Calculated properties

Formula; Symmetry; System; Functional; Remark; Result
amorphous In-Ga-Zn-O (In:Ga:Zn = 2:1:3); -; "O atom (bonded to 2 In and 1 Ga; 2.96 Å from the defect) at an O vacancy holding one H (charge +1; as H on metal; the missing O was bonded to 2 In, 1 Ga and 1 Zn; nearest metals In at 2.1 Å, In at 2.3 Å, Ga at 2.3 Å, Zn at 3.0 Å and Zn at 3.4 Å)"; HSE06 on r2SCAN geometries; "such values missed their lab check; a learned potential made the glass"; ¹⁷O quadrupolar coupling constant C_Q -5.28 MHz
gas-phase dissociative ionization e⁻ + BMe2(AsH3) → BMe2⁺ + AsH3 + 2 e⁻; -; -; r2SCAN-D4//ωB97X-D3(BJ); "not checked against measurements; the neutral has a lower form"; thermochemical threshold at 0 K 6.66 eV
gaseous ZnCl2(AsH3)⁻; -; doublet, anion of: (arsine)dichlorozinc; ωB97X-D3(BJ); -; "center-to-ligand Zn-Cl separation 2.307 angstrom; r(Zn-As) 2.961 angstrom; smallest As–Zn–Cl bond angle 80 degrees; ∠(As–Zn–Cl)_max 81 degrees; angle between two Zn–Cl bonds 114 degrees"
amorphous InGaZnO4 of low density (4.75 g/cm³); -; "Zn atom (bonded to 4 O; 2.27 Å from the defect) at an O vacancy (charge +2; the missing O was bonded to 2 In and 1 Zn; nearest metals In at 2.2 Å, Zn at 2.3 Å, In at 2.4 Å, Ga at 3.2 Å and In at 3.5 Å)"; HSE06 on r2SCAN geometries; "such values missed their lab check; a learned potential made the glass; includes a lasting rearrangement of the glass"; electric quadrupole interaction constant C_Q(⁶⁷Zn) 43.0 MHz
amorphous HfO2 with 6.7 OH per nm²; -; reaction WCl5 → WCl4* + Cl*, 1.19 nm² cell; ωB97M-V//r2SCAN+rVV10; "r2SCAN+rVV10 missed its lab check on barriers; a higher saddle may lie on the way; one patch of a glass that a learned potential made; other bonds change too"; ΔE‡ relative to the separated reactants -2.81 eV
beta-gallium sesquioxide; C2/m, #12; N_i center, spin magnetic moments of 1 and 0 μB in charge states 0 and -1, respectively, metastable in charge state -1; DFT-HSE06; "the host also self-traps holes; such energies were too low in their lab check"; vertical transition energy for radiative hole capture, initial charge state -1 2.41 eV
wurtzite zinc monoxide; -; Cu_Zn center; DFT-HSE06; this method missed its lab check on levels; "ZPL of the conduction-band-to-defect transition (initial charge state +1) 2.34 eV; Franck-Condon shift dFC for capture of an electron by a center of charge +1 0.72 eV; average phonon energy ⟨ħω⟩ for electron trapping at a defect of charge +1 68 meV; lower bound on the HR factor for electron capture at charge +1 10.7; classical CC-diagram barrier to nonradiative electron trapping by a defect of charge +1 0.91 eV; Eem (radiative e⁻ capture, initial charge +1) 1.62 eV"
amorphous Al2O3 on the (001) surface of bixbyite In2O3; -; mean line of the regular O atoms inside the amorphous Al2O3 in a stack; HSE06 ΔSCF; "one small model of the interface; includes this model's interface dipole"; core-level O 1s binding energy (from the valence band maximum of bixbyite In2O3, calibrated to one measured line) 528.22 eV
clean TiN(100); -; reaction Ru(dmbd)(CO)3 → Ru(CO)3* + dmbd* (Ru(dmbd)(CO)3 = tricarbonyl(2,3-dimethylbutadiene)ruthenium), 1.16 nm² slab cell, gas phase at 10 Pa; transition-state theory on optB88-vdW//r2SCAN+rVV10; "r2SCAN+rVV10 missed its lab check on sticking probabilities; from a constrained structure, not a true saddle; with estimated vibrations"; "Arrhenius activation energy referenced to the adsorbed state at 250 °C 0.59 eV; log10 of the forward rate constant from the adsorbed state (s⁻¹) at 250 °C 7.4; log10 of the back-reaction rate constant in s⁻¹ at 250 °C -4.0; log10 of the probability of reaction per gas-surface collision at 250 °C 0.0"
second intermediate in the aqueous cleavage of the Si-O bond of Si(OSiH3)2(OH)-OSiH3 (a cluster model of SiO2) by HF with H3O⁺; -; "3 further explicit waters, etchant at 1 mol/L, its parts already together, associative path; at this point: adduct"; B3LYP-D4/C-PCM; -; "silicon–oxygen separation along the bond to the leaving group 1.991 angstrom; Si-F bond length (entering group) 1.675 angstrom; angle between the newly formed bond and the leaving-group bond 176 degrees"
4H-carborundum; -; complex of H in an interstitial position and a substitutional vanadium impurity at the Si site, 4H polytype, charge state 0, point group Cs; RPBE at r2SCAN's lattice; -; bond length r(H–C) in the defect centre 1.126 angstrom
hexagonal boron nitride; -; C_N-C_B, experimental lattice parameters, q = +1, point group C_2v; DFT-PBEsol; -; "average interatomic distance between the defect's C nearest to N and its 2 neighbouring N atoms 1.379 angstrom; length of the defect's C-C bond 1.412 angstrom"
thermal ALD of Ni2Si on Ni-terminated δ-Ni2Si(100) (axes b < a < c) from Ni(tmeda)Cl2, then Si2Cl6, then H2; -; doses: 10 Pa for 2 s then 100 Pa for 10 s then 100 Pa for 10 s, with 5 s purges, tmeda: tetramethylethylenediamine; a mean-field microkinetic model on optB88-vdW//rev-vdW-DF2 (worse than guessing on published processes); "this model missed its lab check; growth from the precursor alone may be false; the model has no sink for the precursor's carbon, so any that stays limits growth; a dose's limit may be the assumed depth at some temperatures"; minimum temperature of the ALD window, scanned from 50 to 400 °C 125 °C
β-Ga2O3 (C2/m) with S on 5.56% of the O sites (3.2×10²¹ cm⁻³); -; periodic array of neutral dopants, site beside 3 Ga (1 of them tetrahedral), at the undoped r2SCAN lattice, no spin-orbit coupling; TASK on r2SCAN geometries; "not checked against measurements; the valence band edge is ill-defined"; "theoretical mean energy of the lowest impurity band in the gap (above the valence band edge) 0.32 eV; theoretical bottom of the lowest impurity band in the gap (above the valence band edge) 0.11 eV; theoretical top of the lowest impurity band in the gap (above the valence band edge) 0.50 eV; filling of the lowest impurity band in the gap 100 %; share on S of the lowest impurity band in the gap 30 %; share on S's neighbors of the lowest impurity band in the gap 9 %"
Si(001)-(2×1), bare except at the reaction site; -; "reaction SiH3* → SiH2* + H* (decomposition of an adsorbed fragment; the group's H moves to a surface Si atom that is three or more bonds from its site, and its Si atom bonds to a surface Ge atom that is bonded to its site) at the two atoms of one dimer (Si-SiH3 and Ge-H), slab model with a 2.36 nm² lateral cell"; transition-state theory on rev-vdW-DF2//r2SCAN+rVV10; "r2SCAN+rVV10 missed its lab check on barriers; a bare dimer is flat rather than buckled in some state; a lower path may exist; a spin crossing wasn't calculated; a structure isn't fully relaxed; its electronic state is in doubt"; "base-10 logarithm of the barrier-crossing rate constant in s⁻¹ at 400 °C 5.3; base-10 logarithm of the barrier-crossing rate constant in s⁻¹ at 600 °C 7.0; base-10 logarithm of the barrier-crossing rate constant in s⁻¹ at 800 °C 8.0; base-10 logarithm of the barrier-crossing rate constant in s⁻¹ at 1000 °C 8.7"
Si3N4 glass; -; one N2 molecule, energetically preferred site in one glass model, centered 2.43 Å from the nearest atom of the unperturbed network, closest approach N–Si at 2.16 Å; rev-vdW-DF2 on r2SCAN+rVV10 geometries; "not checked against measurements; a learned potential made the glass; for the intact gas, which may also react with the glass"; solution energy (relative to the free gas, negative if bound) 1.29 eV
monoclinic-phase (001) HfO2 on top of a-SiO2; -; "O vacancy (charge -1; spin moment 1 μB; 0.2 Å into the monoclinic HfO2 from the interface; nearest its centre are Si at 1.4 Å, O at 2.0 Å and Hf at 2.0 Å) in a stack"; PBEsol on HSE06 geometries; "atoms' shifts narrowly missed their lab check; one small model of the interface"; "initial-state O 1s core-level shift (CLS) in binding energy due to the defect for a single atom at 2.8 Å from its centre (higher in value of 2 inequivalent sites there) -0.61 eV; defect-induced initial-state O 1s core-level shift for one atom 2.9 Å from the defect center -0.30 eV; mean initial-state O 1s core-electron binding energy shift (ΔCEBE) induced by the defect on 3 atoms lying 3.2 Å from its centre -0.29 eV; defect-induced initial-state O 1s core-level shift for one atom 3.3 Å from the defect center -0.29 eV; defect-induced initial-state O 1s core-level shift for one atom 3.4 Å from the defect center -0.42 eV; mean initial-state O 1s core-electron binding energy shift (ΔCEBE) induced by the defect on 2 atoms lying 3.6 Å from its centre -0.34 eV"
Ge-substituted Pca2₁ Hf0.25Zr0.75O2, 3.12% of cation sites; -; stress-free, one Zr24Hf7GeO64 SQS, monodomain, 1 = long axis, 3 = polarization direction with fluorite as the nonpolar reference; DFT (LDA); not checked against measurements; "elastic tensor component C11 384 GPa; elastic tensor component C22 393 GPa; elastic tensor component C33 383 GPa; elastic tensor component C23 135 GPa; elastic tensor component C13 124 GPa; elastic tensor component C12 156 GPa"
Si(111), with one H on each top Si atom; -; etch step (*Si)3SiH + HF(g) + HF(g) → (*Si)3SiF + HF(g) + H2(g) (HF replacing H, with a second HF as the proton's relay), 1.15 nm² cell; rev-vdW-DF2//r2SCAN+rVV10; not checked against measurements; "co-adsorption energy of both molecules before reaction (negative if bound) -0.46 eV; energy of reaction between the separated reactants and the separated products -0.98 eV; reaction energy from the separated reactants to the adsorbed products, before desorption -1.29 eV; energy change on desorption of both gaseous products 0.31 eV"
monoclinic (P21/c) Hf0.5Zr0.5O2 with Ce on 6.25% of the cation sites; -; clamped to the polar phase's (111) plane at +2% biaxial strain, in its own lowest orientation, one quasi-random Hf15Zr15Ce2O64 cell; HSE06 on r2SCAN+rVV10 geometries; not checked against measurements; energy relative to the polar orthorhombic Pca2_1 film -3.6 meV per formula unit
isolated H⁰–He⁰ atom pair; -; lowest-lying electronic state obtained; scalar-relativistic r2SCAN; -; "highest occupied molecular orbital (HOMO) energy at r = 0.25 Å -3.04 eV; highest occupied molecular orbital (HOMO) energy at r = 0.3 Å -2.96 eV; highest occupied molecular orbital (HOMO) energy at r = 0.35 Å -2.84 eV; highest occupied molecular orbital (HOMO) energy at r = 0.4 Å -2.65 eV; highest occupied molecular orbital (HOMO) energy at r = 0.45 Å -2.48 eV; highest occupied molecular orbital (HOMO) energy at r = 0.5 Å -2.44 eV"
wolfram; Im-3m, #229; under equibiaxial tensile strain in the (111) plane, relaxed along the normal; DFT-r2SCAN; -; W–W bond length (most elongated bond, biaxial strain ε = 10%) 2.973 angstrom
Nb; Im-3m; Ir on Nb's site at the coherent twin boundary on (112), after sliding sideways from the ideal structure; DFT-r2SCAN; -; "net atomic charge of Ir from Bader analysis, site nearest the fault plane -1.93 e; dNN(Ir), site closest to fault plane 2.775 angstrom; net atomic charge of Ir from Bader analysis, far from the fault -1.96 e; Ir nearest-neighbour distance far from the fault plane 2.812 angstrom; ΔV_rel at a site remote from the fault plane -5.8 Å3"
dried a-SiO2 with strained, exposed Si atoms and 1.4 free OH groups per nm²; -; "C atom (bonded to 3 H and Si; C-Si 1.84 Å) of intact adsorbed SiMe3(OEt), areal coverage of 0.69 per square nanometer"; r2SCAN ΔSCF on r2SCAN+rVV10 geometries; "not checked against measurements; one small patch, and a learned potential made the glass; the surface is metastable, as it has a lower form"; "core-level C 1s binding-energy shift (relative to C bonded to 3 H and Si in gaseous SiMe3(OEt)) 0.18 eV; initial-state part of the C 1s shift (relative to C bonded to 3 H and Si in gaseous SiMe3(OEt)) 0.96 eV; final-state (screening) part of the C 1s shift (relative to C bonded to 3 H and Si in gaseous SiMe3(OEt)) -0.78 eV"
gas-phase dissociative ionization e⁻ + AlMe2(NiPr2) → AlMe(NiPr2) + CH3⁺ + 2 e⁻; -; -; r2SCAN-D4//ωB97X-D3(BJ); not checked against measurements; thermochemical threshold at 0 K 13.40 eV
third intermediate in the aqueous cleavage of the Si-N bond of Si(NH2)(OH)2-NHSiH3 (a cluster model of silicon nitride) by water; -; "3 further explicit waters, in pure water, associative path; at this point: adduct"; B3LYP-D4/C-PCM; -; silicon–nitrogen separation along the bond to the leaving group 2.111 angstrom
moly disilicide; I4/mmm, #139; freestanding [110]-oriented nanowire, 0.95 nm in diameter,, wire stoichiometry Mo8Si16, 24 atoms in the 1D unit cell; PBEsol on rescaled r2SCAN geometries; "this method missed its lab check on elements' work functions; partly reconstructed from the ideal cut"; electron work function 4.43 eV
α-aluminum(III) oxide; R-3c, #167; P_O center; r2SCAN with HSE06 band edges; this method missed its lab check; minimum stable charge state -1 e
CHCHCHCCH(ads) on RuAl(100) with Al termination; -; -; rev-vdW-DF2; -; "net QTAIM charge on the adsorbate -3.08 e; adsorption-induced work function change at a coverage of one adsorbate per 1.07 nm² 0.34 eV; maximum harmonic vibrational wavenumber of the adsorbate 2983 cm⁻¹"
amorphous In-Ga-Zn-O (In:Ga:Zn = 1:4:1); -; "O atom (neighbours Ga at 1.84 Å (which has 3 O), Ga at 1.84 Å (4 O), Ga at 2.06 Å (5 O); 2.89 Å from the defect) at an O vacancy (charge +1; the missing O was bonded to 1 In and 2 Ga; nearest metals Ga at 1.5 Å, Ga at 1.8 Å, In at 2.2 Å, Ga at 3.4 Å and In at 3.4 Å)"; LAK on r2SCAN geometries; "a learned potential made the glass; this form is never the stable one in HSE06"; "s contribution to the local spin moment in the PAW sphere 0.006 electrons; p spin population ρp inside the atom's PAW sphere 0.048 electrons"
CuCl* + B* → Cu* + BCl* on Cu(111); -; -; RPBE//rev-vdW-DF2; this method puts whole depositions too far uphill; ΔE_rxn (species adsorbed separately) -1.24 eV
CaCu5-type SrCu5; -; relaxed using the r2SCAN functional; r2SCAN+SOC + Boltzmann transport with a constant mean free path; the same calculation in r2SCAN missed its lab check; "Hall carrier concentration nH at 295 K (from the magnitude of the mean RH) 5.16 ×10²² cm⁻³; Hall mobility at 295 K divided by the mean free path in nm 1.12 cm2/V·s"